First-principles data

The reaction [C2H3O2]* + HfCp(NMe2)3 → NMe2* + [C2H3O2]Hf(C5H5)(NMe2)2 (HfCp(NMe2)3 = (cyclopentadienyl)tris(dimethylamido)hafnium) at a full inhibitor layer of acetic acid (bound by AcOH + OH* → C2H3O2* + H2O; 3.4 per nm²), less one molecule per cell, on a-SiO2 (4.1 OH/nm²) (1.45 nm² supercell) was studied in r2SCAN+rVV10 (remark: not checked against measurements; one patch of a glass that a learned potential made; the slab has a lower form), where its reaction energy (from the separated reactants to the adsorbed products) equals -0.95 eV. the intermediate in the aqueous cleavage of the Si-Cl bond of Si(SiH3)3-Cl (a cluster model of silicon after a halogen's etch) by F⁻ (4 further explicit waters, etchant at 1 mol/L, associative path; at this point: adduct) was studied in B3LYP-D4/C-PCM, where its Si-Cl distance (bond to the leaving group) equals 2.733 Å, its Si-F distance (new bond) equals 1.722 Å and its angle between the new bond and the bond to the leaving group equals 179 degrees. rhodium diselenide (RhSe2) (space group Pnma) (relaxed using the r2SCAN functional, b the shortest axis and a the longest) was studied in r2SCAN with spin–orbit coupling + Boltzmann transport with a constant mean free path (remark: the same calculation in r2SCAN missed its lab check; it has a gap, or nearly one, in some functional, so may be no metal), where its apparent carrier density from the size of the mean Hall coefficient at 295 K equals 0.209 ×10²² cm⁻³ and its Hall mobility at 295 K per nm of mean free path equals 2.14 cm²/(V s). The recoil ejection of NH from the surface of β-Si3N4(0001) with 6.0 F and 6.0 NH per nm² (NH with 2 N-Si bonds to the surface given a translational kick straight out along the normal, its N starting 1.32 Å under the highest atom, in a 1.50 nm² cell at 0 K) was studied in PBEsol on r2SCAN geometries (remark: not checked against measurements), where its frozen-atom removal energy (to take neutral NH far away with every atom frozen) equals 7.86 eV. Within a collision-limit estimate on r2SCAN-D4//PBE0-D3(BJ) with Lindemann falloff, the gas-phase reaction Si2Cl6 → 2 SiCl3 (remark: not checked against measurements) is found to have a log10 of an upper bound on the rate constant in s⁻¹ (300 °C, in 100 Pa of N2) of -6.7. a freestanding ZrO2 membrane with (001) faces and 6 cation layers, derived from the polar oIII polymorph (Pca2_1) (polar along c, each face carrying 2 H2O per 27 Å² cell, with 1 H⁺ fewer on the positive face and 1 more on the negative face) was studied in HSE06 on r2SCAN+rVV10 geometries (remark: not checked against measurements; sensitive to the arrangement of H), where its vacuum level at the polarization's positive face minus that at its negative face equals 0.64 eV. Within r2SCAN, Ta at a (10-12)[1-210] STGB in hcp Ru (substitutional at Ru site, 1.46 solute atoms/nm²) is found to have a shortest Ta-Ru distance of 2.60 Å, a Bader charge of the Ta solute of 1.41 e and an expansion normal to the boundary, relative to the clean one of 0.03 Å. a single Cu adatom on Mn-substituted Mo(110) (Mn in 1/4 of the top layer) was studied in transition-state theory on RPBE with PBEsol's prefactor (remark: not checked against measurements; the added element's arrangement is assumed), where its rate per path of hopping in the easiest direction (25 °C) equals 2.3e+07 s⁻¹, its rate per path of hopping in the easiest direction (100 °C) equals 2.3e+08 s⁻¹, its rate per path of hopping in the easiest direction (250 °C) equals 3.1e+09 s⁻¹ and its rate per path of hopping in the easiest direction (400 °C) equals 1.3e+10 s⁻¹. Within transition-state theory on ωB97M-V//PBE0-D3(BJ), the gas-phase reaction Ru(EtCp)Me(CO)2 + H2 → Ru(EtCp)H(CO)2 + CH4 (remark: not checked against measurements; oxidative addition wasn't searched) is found to have a log10 of the rate per molecule in s⁻¹ under 100 Pa of the co-reactant (200 °C) of -18.3, a log10 of the rate per molecule in s⁻¹ under 100 Pa of the co-reactant (300 °C) of -14.4 and a log10 of the rate per molecule in s⁻¹ under 100 Pa of the co-reactant (400 °C) of -11.6. Cr on Zr's site in HfZrO4 (space group P21) (an ordered alloy, with the pure elements as reservoirs) was studied in rev-vdW-DF2 with HSE06 band edges (remark: not checked against measurements), where its formation energy with Fermi level in mid gap equals 5.46 eV and its most stable charge with Fermi level in mid gap equals -1 e. Within scalar-relativistic r2SCAN, the isolated neutral B–Bi diatomic system (lowest state found, E_int/Vnn, with Vnn the nuclear repulsion energy) (remark: not checked against measurements; lacks spin-orbit coupling, which matters here) is found to have a screening function (1.4 Å apart) of 0.00202, a screening function (1.5 Å apart) of 0.00113, a screening function (1.6 Å apart) of 0.000493, a screening function (1.8 Å apart) of -0.000266 and a screening function (2 Å apart) of -0.000706. the gas-phase reaction SiF3N(CH3)2 → SiF3NCH3 + CH3 was studied in rev-vdW-DF2//PBE0-D3(BJ), where its reaction enthalpy at 298 K equals 363.8 kJ/mol. Within LAK with a full core hole on r2SCAN geometries, an O atom (neighbours In at 2.10 Å (which has 6 O), Ga at 2.11 Å (5 O), In at 2.16 Å (6 O), In at 2.17 Å (6 O)) in amorphous multicomponent oxide with In, Ga and Zn cations in a mole ratio of 10:1:1 (quenched structure 2, no defects, broadening of 1 eV, energy axis shifted so the ZnO peak matches experiment) (remark: such values missed their lab check; a learned potential made the glass) is found to have an onset of the O K-edge absorption (where the cross-section reaches 0.25 Mb) of 531.92 eV, a centroid of the O K-edge absorption (over 528 to 548 eV) of 538.45 eV, a peak energy of the O K-edge absorption (1st of 3 peaks) of 534.4 eV, a peak energy of the O K-edge absorption (2nd of 3 peaks) of 539.1 eV and a peak energy of the O K-edge absorption (3rd of 3 peaks) of 544.4 eV. Within HSE06 on r2SCAN geometries, an O atom (bonded to 1 In and 3 Zn; 3.09 Å from the defect) at an O vacancy holding one H (charge +1; as H on metal; the missing O was bonded to 1 Ga and 3 Zn; nearest metals Zn at 1.7 Å, Zn at 1.9 Å, Zn at 2.2 Å, Ga at 2.9 Å and Zn at 2.9 Å) in amorphous multicomponent oxide with In, Ga and Zn cations in a mole ratio of 1:3:6 (remark: such values missed their lab check; a learned potential made the glass; the sign means little, as η is near 1) is found to have a quadrupole coupling C_Q of ¹⁷O of -2.05 MHz. CHNH(ads) → CH(ads) + NH(ads) on NiSi(010) (Ni–Si termination, axis order b < a < c) was studied in optB88-vdW//rev-vdW-DF2 (remark: the same calculation in rev-vdW-DF2 missed its lab check), where its activation barrier from the adsorbed reactant equals 1.31 eV. Within transition-state theory on r2SCAN+rVV10, one HF molecule in organosilicate glass (SiCOH) with two methyl groups to three Si (modelled as Si27C18O45H54) (at one cell's bottleneck, centred 1.93 Å from the nearest atom of the undisturbed glass, closest contact H to H 2.10 Å) (remark: not checked against measurements; the glass is a bond-switching model; the gas only turns or shifts at the saddle; uncertain by an order of magnitude or more; a real film may be far more permeable) is found to have a log10 of the permeability in mol/(m s Pa) (that cell's, dilute gas, 200 °C) of -11.3 and a log10 of the permeability in mol/(m s Pa) (that cell's, dilute gas, 400 °C) of -11.8. inward diffusion of O at the ferromagnetic Co(0001) surface (2.1 O/nm², most stable site at depth ≤ 2.15 Å → most stable site at 2.15–4.3 Å depth) was studied in rev-vdW-DF2 + harmonic transition-state theory, where its log10 of the rate constant in s⁻¹ (200 °C) equals -6.1, its log10 of the rate constant in s⁻¹ (300 °C) equals -2.8 and its log10 of the rate constant in s⁻¹ (400 °C) equals -0.5. An Au-on-B substitution in hexagonal boron nitride was studied in r2SCAN+rVV10 with HSE06 band edges (remark: spin-orbit coupling matters here, and is left out; less sure for a partly filled d or f shell; the host's gap may be too narrow), where its transition level above valence band (+1/0) equals 1.03 eV, its transition level below conduction band (+1/0) equals 4.49 eV, its transition level above valence band (0/-1) equals 3.02 eV, its transition level below conduction band (0/-1) equals 2.49 eV, its transition level above valence band (-1/-2) equals 3.76 eV and its transition level below conduction band (-1/-2) equals 1.76 eV. the gas-phase reaction HfCl4 + Si(OSiH3)3 → HfCl3 + SiCl(OSiH3)3 (second reactant: a molecular model of an E′ centre, which is a threefold Si with an unpaired electron; surface modeled: silica) was studied in transition-state theory with Eckart tunneling on PW6B95-D3(BJ)//ωB97X-D3(BJ) (remark: not checked against measurements; another of the model's groups binds in the highest saddle, which may lie too low; overstated, as the saddle lies below the reactants; strong spin-orbit coupling is left out), where its log10 of the rate constant in cm³ molecule⁻¹ s⁻¹ (100 °C, high-pressure limit) equals -12.8, its log10 of the rate constant in cm³ molecule⁻¹ s⁻¹ (200 °C, high-pressure limit) equals -13.5, its log10 of the rate constant in cm³ molecule⁻¹ s⁻¹ (300 °C, high-pressure limit) equals -14.0 and its log10 of the rate constant in cm³ molecule⁻¹ s⁻¹ (400 °C, high-pressure limit) equals -14.2. Within r2SCAN+rVV10, perovskite CaTiO3 with 1 Y substituting for Ti and 1 H interstitial per 8 formula units (lowest-energy configuration found, zero stress, space group P1, pseudocubic axes with a ≤ b ≤ c) (remark: not checked against measurements; includes local shifts around the defects) is found to have a mean polar displacement of Ti along a of 0.010 Å, a mean polar displacement of Ti along b of 0.004 Å and a mean polar displacement of Ti along c of 0.116 Å. Within LAK on r2SCAN geometries, an O atom (bonded to 3 In; 3.05 Å from the defect) at interstitial H (charge -1; as H on metal; nearest metals In at 1.7 Å, Ga at 2.7 Å, Zn at 3.0 Å, Zn at 3.3 Å and Ga at 3.5 Å) in amorphous InGaZnO4 with a low mass density of 5.24 g cm⁻³ (remark: such values missed their lab check; a learned potential made the glass; usually not the lowest form at this charge) is found to have a quadrupole coupling C_Q of ¹⁷O of 3.96 MHz. An In atom (bonded to 5 O at 2.05 to 2.24 Å) in amorphous In2O3 (defect-free, quenched sample 1) was studied in r2SCAN with semicore states (remark: such values missed their lab check, which had only other elements; a learned potential made the glass), where its quadrupole coupling C_Q of ¹¹⁵In equals -307 MHz. An O atom (bonded to 3 In and 1 Zn at 2.06 to 2.17 Å) in indium zinc oxide (amorphous, 2 In per 1 Zn) (pristine, quenched model 1) was studied in r2SCAN with semicore states (remark: such values missed their lab check; a learned potential made the glass), where its quadrupole coupling C_Q of ¹⁷O equals 0.93 MHz. Within HSE06 on r2SCAN geometries, the antiphase boundary on (110) in ZnS (space group F-43m) (after sliding sideways from the ideal structure, with 10×10²⁰ free electrons per cm³) (remark: not checked against measurements; the cell has little or no gap) is found to have a fault energy of 939 mJ/m².